At the BLYP level, MgCd2ZnS4 (space group R3m, #160) (remark: doubtful: it includes the strain energy of another functional's geometry) shows an enthalpy of formation of -0.93 eV atom⁻¹. At the DFT-HSE06 level, a (010) thin film of La2YRhPd2Sn3 (approximately 13 Å in thickness, {10-10}-oriented in the parent hexagonal frame, lutetium in place of the outermost lanthanum) shows a density of electronic states g(E) within roughly 0.2 eV on either side of the Fermi level of 0.425 states/eV per atom. According to DFT-r2SCAN, Ti8Cd2CuAg (space group Pmm2, #25) has a mean Cu–neighbor distance (12 nearest neighbors) of 2.841 Å. According to DFT (LDA), a (010) slab of PtCu2Al (space group C2/m, #12) (5.5 Å slab) has a density of electronic states g(E) within roughly 0.2 eV on either side of the Fermi level of 0.475 states/eV per atom. According to DFT (LDA), a (100) thin film of WRh2Co (t_film ≈ 8 Å, surface ∥ parent {0001}_hex, Ir replacing the outermost Co) (remark: doubtful) has an electron work function of 5.39 eV. According to BEEF-vdW, a neutral vacancy on the cadmium sublattice (V_Cd) (next to 3 S and 1 Se) in Cd5ZnS4Se2 (space group Pmm2, #25) (24-atom supercell) (remark: doubtful: the moment doesn't fit the electron count, so bands are partly filled on this k-mesh) has a cell spin magnetic moment of 1.399 μ_B and a max. atomic spin moment ms of 0.230 μ_B. According to rVV10, a neutral vacancy on the thallium sublattice (V_Tl) in Na2TlInS4 (space group P2/m, #10) (32-atom supercell) has a cell spin magnetic moment of 2.99 μ_B and a max. atomic spin moment ms of 0.233 μ_B. At the r2SCAN+rVV10 level, niobium substituting for titanium (Nb_Ti) (site 1 of 3) in Ti5RuFe4 (space group P4/mmm, #123) (1/20 substitution) shows a ΔE_sub of 0.88 eV. At the DFT-HSE06 level, a (010) slab of Ni6GaAl5 (space group Cmmm, #65) (18.3 Å slab) (remark: doubtful: it includes the strain energy of another functional's geometry) shows a specific surface energy of 1.75 J m⁻². According to DFT (LDA), a neutral Zn antisite on the B site in tetragonal Zn2Ir2LaB (space group P4/mmm) (24-atom host supercell, chemical potentials taken from the elemental phases) (remark: doubtful: it includes the strain energy of another functional's geometry) has an energy of formation of 1.74 eV. According to DFT-HSE06, Ge substituting for In in InNbO4 (space group Pnc2) (1 in 4) (remark: doubtful: a missing or small moment may come from starting with too little spin, or none) has a calculated maximum bandgap in the neighbourhood of the Fermi energy of 4.237 eV and a calculated highest occupied to lowest unoccupied eigenvalue gap of 0.000 eV. According to DFT-r2SCAN, a neutral vacancy on the selenium sublattice (V_Se) in Pb2SSe (space group P4/nmm, #129) (32-atom supercell, referenced to the pure elements) has an energy of formation of 2.41 eV. At the PBEsol+D3(BJ) level, a (010) slab of RbHS (space group P2_1/m, #11) (20.2 Å slab) shows a calculated Eg^dir of 2.882 eV. At the mBEEF level, a (010) slab of CdZn4Se3Te2 (space group Imm2, #44) (8.4 Å slab) (remark: doubtful: it includes the strain energy of another functional's geometry) shows a specific surface energy of 0.28 J m⁻². At the DFT-PBEsol level, MgScPd4Ga2 (space group R-3m) shows a calculated electronic band gap of 0.00 eV. At the DFT-HSE06 level, MgScPd5Pt (space group I2_12_12_1, #24) shows a calculated electronic band gap of 0.00 eV. According to DFT-r2SCAN, a neutral N vacancy in Ti3Ga2N (space group P4132) (24-atom cell) has a density of electronic states g(E) within roughly 0.4 eV on either side of the Fermi level of 0.768 states/eV per atom. At the DFT-HSE06 level, a neutral vacancy on the nitrogen sublattice (V_N) (site 3 of 3) in ScHf4N5 (space group R-3m, #166) (30-atom supercell) shows a density of electronic states g(E) within roughly 0.4 eV on either side of the Fermi level of 0.247 states/eV per atom. At the DFT-r2SCAN level, a (010) slab of Ru3Pt2Ag (space group Cm, #8) (8.1 Å slab) shows a specific surface energy of 2.28 J m⁻². At the DFT-HSE06 level, a neutral vacancy on the titanium sublattice (V_Ti) in ZrTi2AgN (space group P4/mmm, #123) (30-atom supercell, referenced to the pure elements) (remark: doubtful: it includes the strain energy of another functional's geometry) shows an energy of formation of 2.29 eV. At the DFT-r2SCAN level, ZrNbTa2SiGe (space group Imm2) shows a density of electronic states g(E) within roughly 0.4 eV on either side of the Fermi level of 0.407 states/eV per atom and an alloy formation enthalpy from the P4mm parent compounds ZrNbTa2Ge2 and ZrNbTa2Si2 of 0.636 meV per atom. According to DFT-HSE06, oxygen substituting for sulfur (O_S) in Cs3RbS2 (space group P-4m2, #115) (1/16 substitution) has a calculated maximum bandgap in the neighbourhood of the Fermi energy of 2.551 eV and a calculated highest occupied to lowest unoccupied eigenvalue gap of 2.551 eV. According to DFT-PBEsol, a (100) slab of LaNi2SnP (space group P4/nmm, #129) (4.3 Å slab) has a specific surface energy of 1.14 J m⁻². According to DFT-r2SCAN, Co3NiCu6 (space group C2, #5) has a net spin moment of 0.60 Bohr magnetons per atom.